First-principles data

Task: estimate the r2SCAN+rVV10 result for the reaction Si-O-H* + SiMe3(NMe2) → Si-O-SiMe3* + HNMe2 (next cycle's ligand exchange; following O-H* + SiCl4 → O-SiCl3* + HCl and then O-SiCl3* + H2O → O-SiCl2(OH)* + HCl and then O-SiCl2(OH)* + H2O → O-SiCl(OH)2* + HCl and then O-SiCl(OH)2* + H2O → O-Si(OH)3* + HCl; the grafted Si is bonded to one O of the surface) on α-cristobalite SiO2(101) with 4.9 single silanols per nm² (1.63 nm² cell).
Answer: zero-point energy correction to the activation barrier from the adsorbed state 0.03 eV, ZPE correction to the TS energy (relative to separated reactants) 0.03 eV, zero-point energy correction to the adsorption energy before reaction 0.00 eV and zero-point energy correction to the reaction energy (separated reactants to separated products) 0.06 eV

Q: What does ωB97M-V/SMD//B3LYP-D4 with no outer waters give for aqueous [Zn(C7H4O3)(H2O)4] (octahedral, singlet, ligand bound by 1 carboxyl O and 1 phenolic O; ligand, in any protonation state: salicylate)?
A: The HOMO eigenvalue is -7.892 eV, the LUMO energy (may be a diffuse state) is 0.452 eV, the solvation energy from a continuum solvent model is -276.4 kJ/mol and the net dipole moment is 21.88 D.

Task: estimate the r2SCAN+rVV10 on rescaled r2SCAN geometries result for B trapped at a vacancy in Ta [P42/mnm] (the lowest of the inequivalent Ta sites, B next to 10 Ta, including the vacancy's formation, B taken from α-rhombohedral B) (remark: not checked against measurements).
Answer: heat of solution without zero-point correction 0.97 eV

Task: estimate the r²SCAN result for P21/c Hf0.75Zr0.25O2 with 6.25% of the cations replaced by Ga, charge-balanced by O vacancies at 1.56% site concentration (stress-free, Hf23Zr7Ga2O63 SQS supercell, one configuration) (remark: not checked against measurements).
Answer: total energy difference with respect to the polar Pca2_1 polymorph -55.5 meV per formula unit